V2W2O11 in P-1 / DD-r²SCANH with spin-orbit coupling / computed band gap 2.7 eV
rhombohedral BS / vdW-DF-cx / volumetric mass density 2.62 g/cc / ΔE vs. competing phases -79 meV atom⁻¹
Pt8Zn(211) surface in I4/mmm / r2SCAN meta-GGA / workfunction 5.1 eV
Cs2NaBiO3(110) surface in P213 / r2SCAN meta-GGA / surface energy σ 0.3 J/m2
MgInGaS4 in P4122 / r2SCAN meta-GGA / shear modulus G 38 GPa / Young's modulus of elasticity 98 GPa
BaMgH3Br in Pnma / r²SCAN0 / magnetic moment 0.0 μ_B/atom
VO(AsO4) in P4/n / r²SCAN+D4 / volumetric mass density 4.20 g/cc / ΔE vs. competing phases -20 meV atom⁻¹
Cd6Te5S in P-421m / r²SCAN+rVV10 / volumetric mass density 5.67 g/cc / ΔE vs. competing phases 13 meV atom⁻¹ / cohesive energy of the solid 2.51 eV per atom
Ca7MnHf6N14 in R-3 / r2SCAN meta-GGA / K_0 178 GPa
Na12Fe12Te7SeO48 in R-3 / r²SCAN+rVV10 / K_0 104 GPa
HfSe(110) surface in I41md / r²SCAN+rVV10 / workfunction 3.2 eV
Al7Ge9Te8 in R3m / optB86b-vdW / volumetric mass density 4.52 g/cc / ΔE vs. competing phases 41 meV atom⁻¹ / density of states at the Fermi energy 0.13 per eV per atom